DFT (r2SCAN) run on rhombohedral In2Se3 (R-3m, no. 166), at p = 2 GPa finished: a-axis length = 4.009 Å, c-axis lattice parameter = 25.86 Å, volumetric mass density = 6.458 g/cm^3, mean nearest-neighbour (NN) spacing = 2.787 Å, mean distance between the indium site and the 3 closest atoms = 2.753 Å; vs observed: In2Se3 (P63/mmc) at ambient pressure: density 5.67 g/cm³; In2Se3 (α (rhombohedral, R), R-3m) at ambient pressure: a = 4.025, c = 28.762 Å
PET-OMat-S (machine-learned potential) run on CuCo2Ni (I-4m2) finished: ΔHf = 0.1 eV per atom
GW (G₀W₀@r²SCAN) run on rhombohedral KPF6 (R-3, no. 148), shear strain of +5.4% between the [0001] and [11-20] directions finished: calculated direct band gap = 12.69 eV
DFT (r2SCAN) run on Mo3AlC2 MAX phase finished: volume = 12 Å³/atom
DFT (r2SCAN) run on monoclinic Cu2SnTe3 (Cc, no. 9), -3% uniaxial deformation along [001], cell otherwise fixed finished: near-Fermi-level density of states (DOS, window half-width ≈ 0.4 eV) = 0.173 states/eV per atom, strain energy per atom = 7.575 meV atom⁻¹, tension-positive uniaxial stress = -2.730 GPa
OFR2 run on tetragonal Ru7Pt (P4/mmm, no. 123) finished: near-Fermi-level density of states (DOS, window half-width ≈ 0.2 eV) = 1.005 states/eV per atom
DFT-PBEsol run on cubic Mg2Y6N (Fm-3m, no. 225) finished: near-Fermi-level density of states (DOS, window half-width ≈ 0.2 eV) = 1.193 states/eV per atom
HSE12 run on monoclinic C9H3F2NO2S (C2/c, no. 15) (remark: doubtful) finished: orientationally averaged effective hole mass (harmonic average) = 3.927 m0